Computed values

DFT (r2SCAN) gives Ti at the fcc Rh Σ5 (210)[001] symmetric tilt GB (X_Rh substitutional at the GB, distance to GB plane 1.9 Å, one X atom per 0.81 nm²) (remark: this method missed its lab check) a segregation energy from a substitutional site in bulk Rh (negative if bound) of 0.01 eV.